Computed values

β-Mo2N, clean (001) surface, ordered monolayer of the carboxylic acid C19H38O2 (R-COOH → RCOO* + ½ H2, R = octadecyl) | BEEF-vdW on rev-vdW-DF2 geometries (remark: not checked against measurements; r2SCAN+rVV10's magnetism here may be an artefact; the uncoated surface has a lower, rebuilt form; a small difference, which magnifies errors) | differential reaction energy per molecule from 3.69 to 5.54 molecules/nm² (negative = favorable): -2.3 eV
bare rutile SnO2(110), ordered monolayer of the phosphonic acid C2H7O3P (R-PO(OH)2 → RPO3H* + H*, R = ethyl, H* on a surface anion) | BEEF-vdW on rev-vdW-DF2 geometries (remark: not checked against measurements; sensitive to the slab's thickness; a small difference, which magnifies errors; at one density or more, a proton has passed between the heads, so the equation gives their average form; at one density or more, protons moved, so the layer isn't quite the equation's product) | differential reaction energy per molecule from 2.33 to 3.11 molecules/nm² (negative = favorable): -1.6 eV
pristine (110) face of NiAl, ordered monolayer of the carboxylic acid C7H5F9O2 (R-COOH → RCOO* + ½ H2, R = 1H,1H,2H,2H-perfluorohexyl) | BEEF-vdW on rev-vdW-DF2 geometries (remark: not checked against measurements; a small difference, which magnifies errors) | differential reaction energy per molecule from 2.47 to 2.89 molecules/nm² (negative = favorable): -2.3 eV | differential reaction energy per molecule from 2.89 to 3.46 molecules/nm² (negative = favorable): -1.0 eV
bare Ta(110) surface, ordered monolayer of the alkyne C8H6 (R-C≡CH → RCC* + ½ H2, R = phenyl) | rev-vdW-DF2 (remark: not checked against measurements; a small difference, which magnifies errors) | differential reaction energy per molecule from 3.72 to 4.35 molecules/nm² (negative = favorable): -4.1 eV | differential reaction energy per molecule from 4.35 to 5.21 molecules/nm² (negative = favorable): -1.7 eV
uncovered (110) surface of GeO2 with the rutile structure, ordered monolayer of the phosphonic acid C4H11O3P (R-PO(OH)2 → RPO3H* + H*, R = butyl, H* on a surface anion) | optB88-vdW on rev-vdW-DF2 geometries (remark: not checked against measurements; sensitive to the slab's thickness; a small difference, which magnifies errors; at one density or more, not every molecule is bonded to the surface; at one density or more, protons moved, so the layer isn't quite the equation's product; at one density or more, a proton has passed between the heads, so the equation gives their average form) | differential reaction energy per molecule from 3.74 to 4.20 molecules/nm² (negative = favorable): -1.8 eV
bare wurtzite ZnO(10-10), ordered monolayer of the phosphonic acid C2H7O3P (R-PO(OH)2 → RPO3H* + H*, R = ethyl, H* on a surface anion) | BEEF-vdW on rev-vdW-DF2 geometries (remark: not checked against measurements; a small difference, which magnifies errors; at one density or more, a proton has passed between the heads, so the equation gives their average form) | differential reaction energy per molecule from 2.98 to 3.98 molecules/nm² (negative = favorable): -1.3 eV
bare Co(0001), ordered monolayer of the alkyne C12H5F17 (R-C≡CH → RCC* + ½ H2, R = 1H,1H,2H,2H-perfluorodecyl) | rev-vdW-DF2 (remark: not checked against measurements; a small difference, which magnifies errors) | differential reaction energy per molecule from 2.72 to 3.17 molecules/nm² (negative = favorable): -2.8 eV | differential reaction energy per molecule from 3.17 to 3.81 molecules/nm² (negative = favorable): -2.4 eV
bare Au(111) surface, ordered monolayer of the amine C10H6F17N (R-NH2 → RNH2*, R = 1H,1H,2H,2H-perfluorodecyl) | optB88-vdW on rev-vdW-DF2 geometries (remark: not checked against measurements; without the herringbone reconstruction; a small difference, which magnifies errors) | differential reaction energy per molecule from 2.29 to 2.75 molecules/nm² (negative = favorable): -1.9 eV | differential reaction energy per molecule from 2.75 to 3.43 molecules/nm² (negative = favorable): -1.7 eV
pristine (100) face of TiC, ordered monolayer of the carboxylic acid C7H6O2 (R-COOH → RCOO* + ½ H2, R = phenyl) | rev-vdW-DF2 (remark: not checked against measurements; a small difference, which magnifies errors) | differential reaction energy per molecule from 3.06 to 3.57 molecules/nm² (negative = favorable): -1.6 eV | differential reaction energy per molecule from 3.57 to 4.29 molecules/nm² (negative = favorable): -1.7 eV
ZrO2(-111) (monoclinic, clean surface), ordered monolayer of the carboxylic acid C12H24O3 (R-COOH → RCOO* + H*, R = 11-hydroxyundecyl, H* on a surface anion) | rev-vdW-DF2 (remark: not checked against measurements; a small difference, which magnifies errors) | differential reaction energy per molecule from 2.25 to 4.51 molecules/nm² (negative = favorable): -2.6 eV
bare Cu(110) surface, ordered monolayer of the amine C10H6F17N (R-NH2 → RNH2*, R = 1H,1H,2H,2H-perfluorodecyl) | BEEF-vdW on rev-vdW-DF2 geometries (remark: not checked against measurements; a thicker slab binds a little more weakly; a small difference, which magnifies errors) | differential reaction energy per molecule from 2.79 to 3.19 molecules/nm² (negative = favorable): -1.8 eV | differential reaction energy per molecule from 3.19 to 3.72 molecules/nm² (negative = favorable): -2.1 eV
pristine (100) face of TiN, ordered monolayer of the phosphonic acid C6H6F9O3P (R-PO(OH)2 → RPO3H* + ½ H2, R = 1H,1H,2H,2H-perfluorohexyl) | rev-vdW-DF2 (remark: not checked against measurements; a small difference, which magnifies errors) | differential reaction energy per molecule from 2.80 to 3.20 molecules/nm² (negative = favorable): -5.6 eV | differential reaction energy per molecule from 3.20 to 3.74 molecules/nm² (negative = favorable): -4.0 eV
pristine (110) face of RuAl, ordered monolayer of the phosphonic acid C4H11O3P (R-PO(OH)2 → RPO3H* + ½ H2, R = butyl) | BEEF-vdW on rev-vdW-DF2 geometries (remark: not checked against measurements; r2SCAN+rVV10's magnetism here may be an artefact; a small difference, which magnifies errors) | differential reaction energy per molecule from 3.19 to 3.99 molecules/nm² (negative = favorable): -1.3 eV
bare AlN(10-10), ordered monolayer of the carboxylic acid C3H6O2 (R-COOH → RCOO* + H*, R = ethyl, H* on a surface anion) | BEEF-vdW on rev-vdW-DF2 geometries (remark: not checked against measurements; a small difference, which magnifies errors) | differential reaction energy per molecule from 2.59 to 3.24 molecules/nm² (negative = favorable): -4.4 eV | differential reaction energy per molecule from 3.24 to 4.32 molecules/nm² (negative = favorable): -2.5 eV
bare Rh(111) surface, ordered monolayer of the thiol C11H24S (R-SH → RS* + ½ H2, R = undecyl) | r2SCAN+rVV10 on rev-vdW-DF2 geometries (remark: not checked against measurements; a small difference, which magnifies errors) | differential reaction energy per molecule from 4.02 to 4.60 molecules/nm² (negative = favorable): -2.6 eV | differential reaction energy per molecule from 4.60 to 5.36 molecules/nm² (negative = favorable): -1.6 eV
pristine (100) face of MgO, ordered monolayer of C6H6O (R-OH → RO* + H*, R = phenyl, H* on a surface anion) | rev-vdW-DF2 (remark: not checked against measurements; a small difference, which magnifies errors; at one density or more, protons moved, so the layer isn't quite the equation's product) | differential reaction energy per molecule from 3.25 to 3.79 molecules/nm² (negative = favorable): -0.9 eV | differential reaction energy per molecule from 3.79 to 4.55 molecules/nm² (negative = favorable): -0.5 eV
bare tetragonal SrTiO3(001), TiO2-ended, ordered monolayer of the carboxylic acid C5H10O2 (R-COOH → RCOO* + H*, R = butyl, H* on a surface anion) | r2SCAN+rVV10 on rev-vdW-DF2 geometries (remark: not checked against measurements; a small difference, which magnifies errors) | differential reaction energy per molecule from 3.30 to 4.95 molecules/nm² (negative = favorable): -1.0 eV
bare Pd(111) surface, ordered monolayer of the phosphonic acid C10H6F17O3P (R-PO(OH)2 → RPO3H* + ½ H2, R = 1H,1H,2H,2H-perfluorodecyl) | BEEF-vdW on rev-vdW-DF2 geometries (remark: not checked against measurements; r2SCAN+rVV10's magnetism here may be an artefact; a small difference, which magnifies errors; at one density or more, without spin, though the layer may be magnetic) | differential reaction energy per molecule from 2.54 to 3.05 molecules/nm² (negative = favorable): -1.7 eV
uncovered (110) surface of TiO2 with the rutile structure, ordered monolayer of the carboxylic acid C13H26O2 (R-COOH → RCOO* + H*, R = dodecyl, H* on a surface anion) | rev-vdW-DF2 (remark: not checked against measurements; sensitive to the slab's thickness; a small difference, which magnifies errors; at one density or more, not every molecule is bonded to the surface; at one density or more, protons moved, so the layer isn't quite the equation's product) | differential reaction energy per molecule from 3.49 to 5.23 molecules/nm² (negative = favorable): -1.8 eV
β-Ga2O3, clean (010) surface, ordered monolayer of the amine C8H19N (R-NH2 → RNH2*, R = octyl) | BEEF-vdW on rev-vdW-DF2 geometries (remark: not checked against measurements; the uncoated surface has a lower, rebuilt form; a small difference, which magnifies errors; at one density or more, includes a rearrangement of the surface) | differential reaction energy per molecule from 1.46 to 2.91 molecules/nm² (negative = favorable): -1.6 eV | differential reaction energy per molecule from 2.91 to 4.37 molecules/nm² (negative = favorable): -1.4 eV
pristine (100) face of ZrN, ordered monolayer of the phosphonic acid C12H27O3P (R-PO(OH)2 → RPO3H* + ½ H2, R = dodecyl) | r2SCAN+rVV10 on rev-vdW-DF2 geometries (remark: not checked against measurements; a small difference, which magnifies errors) | differential reaction energy per molecule from 3.18 to 3.82 molecules/nm² (negative = favorable): -5.4 eV | differential reaction energy per molecule from 3.82 to 4.77 molecules/nm² (negative = favorable): -4.9 eV
bare α-Al2O3(1-102), ordered monolayer of the amine C18H39N (R-NH2 → RNH2*, R = octadecyl) | optB88-vdW on rev-vdW-DF2 geometries (remark: not checked against measurements; a small difference, which magnifies errors) | differential reaction energy per molecule from 2.74 to 4.11 molecules/nm² (negative = favorable): -4.2 eV
bare Ni(111), ordered monolayer of the phosphonic acid C12H24F3O3P (R-PO(OH)2 → RPO3H* + ½ H2, R = 12,12,12-trifluorododecyl) | rev-vdW-DF2 (remark: not checked against measurements; a small difference, which magnifies errors) | differential reaction energy per molecule from 3.21 to 3.85 molecules/nm² (negative = favorable): -1.6 eV | differential reaction energy per molecule from 3.85 to 4.81 molecules/nm² (negative = favorable): -2.5 eV
pristine (110) face of RuO2, ordered monolayer of the carboxylic acid C5H10O2 (R-COOH → RCOO* + H*, R = butyl, H* on a surface anion) | r2SCAN+rVV10 on rev-vdW-DF2 geometries (remark: not checked against measurements; r2SCAN+rVV10's magnetism here may be an artefact; a small difference, which magnifies errors; at one density or more, not every molecule is bonded to the surface; at one density or more, protons moved, so the layer isn't quite the equation's product; at one density or more, without spin, though the layer may be magnetic) | differential reaction energy per molecule from 3.40 to 5.10 molecules/nm² (negative = favorable): -0.9 eV